Simulation summary

formula; space group; case; theory; remark; result
interstitially incorporated Ga in amorphous TaB₂; -; relaxed from the largest voids, mean over sites; r2SCAN; a learned potential made the glass; "Bader charge of Ga at the saddle point of the lowest-barrier hop 0.06 e; Bader volume of Ga at the transition state of the easiest hop 13.6 Å3; magnetic moment on Ga at the transition state for the lowest-energy-barrier hop 0 Bohr magnetons; first-neighbor distance of Ga at the saddle of the hop with the lowest activation energy 2.02 angstrom"
hydroxylated bixbyite In2O3(111), with 3.4 bridging OH per nm²; -; "Ga atom (in C2H6Ga; bonded to 2 C, and to 2 O of the surface) of the adsorbed product of the step O-H* + GaMe3 → O-GaMe2* + CH4, coverage 0.56 per nm²"; r²SCAN on r²SCAN+rVV10 geometries; the product may have lower forms; "ground-state partial charge on Ga from Bader analysis 1.49 e; Bader charge on core-ionised Ga, counting the hole's positive charge 1.80 e; screening electrons gained by the adsorbate with the core hole (Bader count, which overstates charge transfer) 0.27"
zinc-blende GaAs; F-43m; Ga on As's site next to Si on As's site, charge -1; r2SCAN; -; "Ga Bader charge (one atom, 1.7 Å from the defect center) 0.35 e; Ga Bader charge (one atom, 2.0 Å from the defect center) 0.01 e; average Bader charge of 2 Ga atoms 3.0 Å from the defect center 0.43 e; average Bader charge of 2 Ga atoms 3.1 Å from the defect center 0.51 e; average Bader charge of 2 As atoms 3.5 Å from the defect center -0.67 e; Ga Bader charge (one atom, 4.1 Å from the defect center) 0.44 e"
wurtzite AlN; P63mc; Ga on Al's site next to Mg on Al's site, charge -1, atom: Ga with 4 N at 1.91 to 1.96 Å, part of the defect; r2SCAN; -; ground-state q_Bader(Ga) 1.59 e